Calculated properties

a perovskite BaTiO3 supercell of 8 formula units with 1 Ti replaced by Y and 1 H added interstitially (lowest-energy configuration found, zero stress, space group P1, pseudocubic axes a ≤ b ≤ c, single-domain response at 0 K and constant strain) was studied in r²SCAN+rVV10 with PBEsol's Born charges and ε∞ (remark: this method missed its lab check; seems to include a switch that may be irreversible; the cell is polar, so this may be a frozen ferroelectric's response), where its dielectric constant along a between fields of ±1 MV/cm equals 81.5, its dielectric polarisation induced along a by a 1 MV cm⁻¹ field in the lower-permittivity sense equals 3.27 μC/cm², its energy storage density at 1 MV/cm along the a axis, in the stiffer sense equals 1.59 J/cm³, its electric-field-induced polarisation at 1 MV/cm along the softer of the ±a directions equals 10.98 μC/cm² and its energy stored per unit volume at 1 MV/cm along a, in the more easily polarised sense equals 4.79 J/cm³.
Atomic boron adsorbed on the (111) surface of Cu (copper) (space group Fm-3m, #225) (bulk-terminated (557) vicinal, 12.4 Å terraces, A step (square-microfacet close-packed step), step-bound B, B spacing 7.6 Å along the step, 2 step-foot + 2 step-edge Cu neighbours) was studied in DFT-PBEsol, where its height relative to the unrelaxed step edge equals -0.72 angstrom, its lateral offset from the unrelaxed step edge toward the lower terrace equals 1.31 angstrom and its nearest B–Cu separation equals 1.95 angstrom.
Within G0W0@ωB97X-D3(BJ)//ωB97X-D3(BJ), gaseous Ir(Me-amd)(cod) (name: (1,5-cyclooctadiene)(N,N'-dimethylacetamidinato)iridium) (remark: not checked against measurements) is found to have a binding energy of the occupied level numbered 13 from the HOMO, degenerate sets counted once of 14.2 eV, a binding energy of the occupied level numbered 14 from the HOMO, degenerate sets counted once of 14.2 eV, a binding energy of the occupied level numbered 15 from the HOMO, degenerate sets counted once of 14.8 eV, a binding energy of the occupied level numbered 16 from the HOMO, degenerate sets counted once of 15.2 eV, a binding energy of the occupied level numbered 17 from the HOMO, degenerate sets counted once of 15.6 eV and a binding energy of the occupied level numbered 18 from the HOMO, degenerate sets counted once of 16.2 eV.
[Fe(C4H14N3)(OH)(H2O)3]³⁺(aq) (octahedral, sextet, ligand bound by 2 amine N, protonated at amine N; ligand, in any protonation state: diethylenetriamine) was studied in ωB97M-V/SMD//B3LYP-D4 with 12 explicit outer waters, where its sum of IAO charges on the outer-shell water molecules equals 0.51 e.
The N-N pair (N_Ge–N_Ge) in diamond-cubic germanium (D3d-symmetric configuration, charge 0, lattice fixed at experiment) was studied in DFT-HSE06 (remark: the cell may be too small), where its N–Ge separation averaged over 3 neighbours of the defect's other nitrogen atom (64-site supercell, single-k-point sampling) equals 1.931 angstrom and its interatomic distance d_N–Ge averaged over 3 Ge atoms adjacent to one member of the defect's N pair (single-k-point calculation, 64-site supercell) equals 1.931 angstrom.
Within optB88-vdW//rev-vdW-DF2, the reaction SiC(CH3)(NCH3)2* → Me-amd* + Si* on Ni(111) (Me-amd: N,N'-dimethylacetamidinate) (remark: not checked against measurements) is found to have a reaction energy at infinite separation of the adsorbed species of -1.63 eV.
the P-4m2 phase of InAlP2 with germanium substituted for 6.25% of its aluminum atoms (6.8×10²⁰ dopants per cm³) (periodically doped ordered alloy, neutral impurities, r2SCAN cell parameters from before doping, excluding SOC) was studied in DFT-r2SCAN (remark: not checked against measurements), where its calculated mean in-gap impurity-band position ⟨EIB⟩ − E_VBM (minority spin) equals 1.87 eV, its calculated lowest energy of the in-gap impurity band in the minority-spin channel with respect to the valence band edge equals 1.68 eV, its calculated highest energy of the dopant-induced gap band in the minority spin channel with respect to the VBM equals 1.98 eV, its minority-spin in-gap impurity band filling equals 2 %, its weight of the minority-spin in-gap impurity states on the Ge site equals 27 % and its degree of localisation of the minority-spin in-gap impurity band on the atoms neighbouring Ge equals 39 %.
crystalline ZnTe (F-43m) containing 6.25 N_Te impurities per hundred Te sites (1.1×10²¹ cm⁻³) (ordered doping with neutral centers, lattice parameters constrained to undoped r2SCAN+rVV10 values, excluding spin-orbit coupling) was studied in DFT-r2SCAN (remark: not checked against measurements), where its Fermi energy measured down from the top of the valence band in the dopant-free host with as many holes and a uniform neutralizing background equals 0.250 eV.
Within DFT-HSE06, C on Si's site with added H near the interface of pseudomorphic Si0.75Ge0.25 on Si(001) (3.4 Å into the Si from interface 1) (remark: one site in one model; this method missed its lab check) is found to have a thermodynamic charge transition level ε(0/-1) referenced to the Si0.75Ge0.25 valence band maximum of 0.80 eV.
Within BEEF-vdW on rev-vdW-DF2 geometries, an ordered monolayer of the carboxylic acid C7HF5O2 (R-COOH → RCOO* + ½ H2, R = pentafluorophenyl) on pristine (110) face of RuAl (areal density 3.99 nm⁻², 2-molecule supercell) (remark: this kind of calculation missed its lab check; r2SCAN+rVV10's magnetism here may be an artefact; such changes were mostly too negative) is found to have a work function shift ΔΦ on coating of 0.30 eV.
the reaction Ir(MeCp)(cod)* → Ir(MeCp)* + cod* on Ir(111) precovered with 7.4 O per nm² (1.61 nm² cell, cod: 1,5-cyclooctadiene) was studied in harmonic transition-state theory on rev-vdW-DF2 (remark: this method missed its lab check on clean surfaces' barriers; DFT didn't follow the whole path; may be too fast, as any rise to the separated fragments isn't counted), where its log10(sr) at 300 °C, with sr the reactive sticking coefficient without blocking by the layer equals -9.0.
interstitial C near the interface of HfO2/SiO2 on Si(001) (model 2) (0.1 Å into the amorphous SiO2 from interface 3, the second interface of SiO2 with HfO2, bonded to 2 O + 1 Si at charge +2, bonded to 1 Hf + 1 O + 1 Si at charge -1) was studied in TASK (remark: one site in one model; includes a wider rearrangement of the stack; the same calculation in HSE06 missed its lab check), where its defect level (0/-1) above EV of silicon equals 0.77 eV.